DFT results

- In2Pu2Br7 (No. 65): r²SCAN+rVV10 volume 34 Å³/atom
- BaCu3Ti4O12 (No. 204): r2SCAN volume 10 Å³/atom
- Y2FePt9 (No. 123): r2SCAN volume 16 Å³/atom
- Ca2Al3O6F (No. 2): r2SCAN volume 13 Å³/atom
- Y3C5 (No. 123): r2SCAN volume 15 Å³/atom
- CuCdGe2O6 (No. 15): r²SCAN+U volume 13 Å³/atom
- BaPb2P2 (R-3m): r²SCAN+rVV10 volume 30 Å³/atom
- Mg2VGa3 (No. 63): r2SCAN volume 17 Å³/atom